DFT results

[DFT-HSE06] Au3ScO6 in P-1, Zr on Sc's site (remark: further charges may be stable): charge-state transition level (0/1+) referenced to the VBM = 1.97 eV, donor ionization energy (0/1+) = 0.57 eV
[PBE0] baddeleyite-type hafnium dioxide, Mg_{Hf}–Mg_{Hf} (remark: the host may rearrange around Mg_Hf–Mg_Hf(-1)): charge-state transition level (2-/1-) referenced to the VBM = 1.92 eV
[r²SCAN with HSE06 band edges] trigonal BaCu2GeS4 in P3121, point defect Ge_{Cu}: charge-state transition level (0/1+) referenced to the VBM = 1.52 eV, donor ionization energy (0/1+) = 0.87 eV, acceptor ionization energy (1-/0) = 2.16 eV, charge-state transition level (1-/0) under the CBM = 0.22 eV
[r²SCAN with HSE06 band edges] triclinic GaPSeS3 in P1, point defect V_{Ga} (remark: further charges may be stable): charge-state transition level (3-/2-) referenced to the VBM = 2.10 eV, charge-state transition level (3-/2-) under the CBM = 1.04 eV
[r²SCAN with HSE06 band edges] PKU-5 (Al4B6O15), B vacancy, site 9b at 0.18 0.04 0.31: charge-state transition level (1+/2+) referenced to the VBM = 0.42 eV, charge-state transition level (1+/2+) under the CBM = 7.34 eV, charge-state transition level (0/1+) referenced to the VBM = 2.21 eV, donor ionization energy (0/1+) = 5.55 eV, acceptor ionization energy (1-/0) = 2.52 eV, charge-state transition level (1-/0) under the CBM = 5.24 eV
[r²SCAN+rVV10 with HSE06 band edges] stannite-type Cu2CdGeTe4, point defect Al_{Ge}: acceptor ionization energy (1-/0) = 0.04 eV, charge-state transition level (1-/0) under the CBM = 0.65 eV
[DFT-HSE06] apatite-type strontium vanadate fluoride, point defect O_{F} (remark: further charges may be stable): acceptor ionization energy (1-/0) = 2.98 eV, charge-state transition level (1-/0) under the CBM = 2.69 eV
[r²SCAN+rVV10 with HSE06 band edges] monoclinic BiScS3 in P21/m, point defect S_{Bi}: charge-state transition level (0/1+) referenced to the VBM = 0.65 eV, donor ionization energy (0/1+) = 1.17 eV, acceptor ionization energy (1-/0) = 0.69 eV, charge-state transition level (1-/0) under the CBM = 1.13 eV
[DFT-HSE06] tetragonal BiAl2Se4 in P4/nnc, point defect N_{Se}: charge-state transition level (1-/1+) referenced to the VBM = 0.67 eV, charge-state transition level (1-/1+) under the CBM = 2.35 eV
[r²SCAN with HSE06 band edges] KNaSmTaO5 in P4/nmm, Mg substituting for Sm (remark: further charges may be stable; 4f levels left out): charge-state transition level (1-/1+) referenced to the VBM = 1.03 eV, charge-state transition level (1-/1+) under the CBM = 4.05 eV
[r²SCAN+rVV10 with HSE06 band edges] monoclinic dibismuth tritelluride in C2/m, point defect O_{Te}, on the 4i (0.36, 0, 0.5) site: charge-state transition level (0/2+) referenced to the VBM = 0.09 eV, charge-state transition level (0/2+) under the CBM = 0.45 eV
[DD-RSH-CAM] hexagonal calcium hydroxide chloride in P63mc, point defect Ca_{i} (remark: further charges may be stable): charge-state transition level (0/2+) referenced to the VBM = 5.96 eV, charge-state transition level (0/2+) under the CBM = 2.97 eV
[DFT-HSE06] bixbyite indium sesquioxide, W_{In}–Zr_{In}: charge-state transition level (3+/4+) referenced to the VBM = 2.11 eV, charge-state transition level (3+/4+) under the CBM = 0.50 eV
[DD-RSH-CAM] IrSiS in P21/c, Br on S's site (remark: further charges may be stable): charge-state transition level (0/1+) referenced to the VBM = 1.59 eV, donor ionization energy (0/1+) = 0.04 eV
[r²SCAN with HSE06 band edges] monoclinic strontium metaniobate, point defect V_{Nb}, 4e site (0.48, 0.03, 0.36): charge-state transition level (5-/0) referenced to the VBM = 2.33 eV, charge-state transition level (5-/0) under the CBM = 2.20 eV
[DFT-HSE06] tetragonal hafnium(IV) silicate in I41/amd, N_{O}–Ti_{Hf} (remark: N_O–Ti_Hf(+5) may not be converged; N_O–Ti_Hf(+4) may not be converged; the host may rearrange around N_O–Ti_Hf(+4); the host may rearrange around N_O–Ti_Hf(+5)): charge-state transition level (4+/5+) referenced to the VBM = 0.16 eV, charge-state transition level (4+/5+) under the CBM = 7.08 eV
[DFT-HSE06] monoclinic Ge(SO3)2 in P21/c, point defect Al_{Ge}: acceptor ionization energy (1-/0) = 1.36 eV, charge-state transition level (1-/0) under the CBM = 3.71 eV
[DFT-HSE06] hexagonal Sr3Co(CN)3 in P63/m, point defect S_{N}: charge-state transition level (2-/1-) referenced to the VBM = 1.25 eV, charge-state transition level (2-/1-) under the CBM = 0.44 eV
[DFT-HSE06] monoclinic vanadia in Cc, point defect O_{i}: charge-state transition level (2+/3+) referenced to the VBM = 0.75 eV, charge-state transition level (2+/3+) under the CBM = 2.23 eV, charge-state transition level (0/2+) referenced to the VBM = 2.00 eV, charge-state transition level (0/2+) under the CBM = 0.98 eV, charge-state transition level (2-/0) referenced to the VBM = 2.27 eV, charge-state transition level (2-/0) under the CBM = 0.71 eV
[r²SCAN+rVV10 with HSE06 band edges] cubic ordered Ga0.75Al0.25Sb in P-43m, point defect Si_{Ga}: charge-state transition level (0/1+) referenced to the VBM = 1.05 eV, donor ionization energy (0/1+) = 0.01 eV
[r²SCAN with HSE06 band edges] monoclinic IrSb2 in P21/c, point defect C_{Sb}, 4e site (0.16, 0.64, 0.32): charge-state transition level (0/1+) referenced to the VBM = 0.44 eV, donor ionization energy (0/1+) = 0.32 eV
[r²SCAN with HSE06 band edges] monoclinic ordered MgSiAs1.5P0.5 in C2, point defect Nb_{Si}: charge-state transition level (0/1+) referenced to the VBM = 0.78 eV, donor ionization energy (0/1+) = 1.06 eV, acceptor ionization energy (1-/0) = 1.66 eV, charge-state transition level (1-/0) under the CBM = 0.17 eV
[DD-RSH-CAM] olivine-type calcium thiosilicate, point defect Si_{i}: acceptor ionization energy (1-/0) = 3.58 eV, charge-state transition level (1-/0) under the CBM = 1.71 eV, charge-state transition level (2-/1-) referenced to the VBM = 4.30 eV, charge-state transition level (2-/1-) under the CBM = 0.98 eV
[DFT-HSE06] monoclinic monocalcium gallate, point defect Mg_{Ga}, 4e site (0.24, 0.06, 0.37): charge-state transition level (1+/2+) referenced to the VBM = 0.69 eV, charge-state transition level (1+/2+) under the CBM = 4.20 eV, charge-state transition level (1-/1+) referenced to the VBM = 1.15 eV, charge-state transition level (1-/1+) under the CBM = 3.74 eV